Calculated properties

B3LYP predicts that a Sb-for-Ge substitution in monoclinic KGeCl3 in P21/m (1 in 6) has a theoretical energy separation between the highest filled and lowest empty states of 1.787 eV, a total spin moment ms of the cell of 1 μB and a maximum atom-resolved spin moment of 0.267 μB.
HSE06 predicts that a Bi-for-Te substitution (site 4 of 6) in trigonal CdHgTe2 in P3m1 (1 in 24) has a theoretical energy separation between the highest filled and lowest empty states of 0.000 eV.
PBEsol+U gives a neutral Be-on-P antisite defect (site 2 of 4) in monoclinic BeP2 in P21/c (24-atom cell) a theoretical energy separation between the highest filled and lowest empty states of 0.000 eV.
PBEsol predicts that a N-for-O substitution (site 1 of 3) in orthorhombic Y3O4Cl in Cmcm (1 in 16) has a theoretical energy separation between the highest filled and lowest empty states of 0.588 eV.
LDA gives monoclinic TaTe4 in C2/c a theoretical energy separation between the highest filled and lowest empty states of 0.000 eV.
SCAN+rVV10 gives Cl substituting for Te in WSTe in P-6m2 (1 in 8) a theoretical energy separation between the highest filled and lowest empty states of 0.000 eV.
r²SCAN+D4 predicts that Li substituting for Sb (site 2 of 3) in SbTe in P-3m1 (4.17% Li) has a theoretical energy separation between the highest filled and lowest empty states of 0.000 eV.
DD-RSH-CAM predicts that a vanadium-for-Si substitution in sinoite (Si2N2O) (1 in 16) has a theoretical energy separation between the highest filled and lowest empty states of 5.941 eV, a total spin moment ms of the cell of 1 μB and a maximum atom-resolved spin moment of 1.021 μB.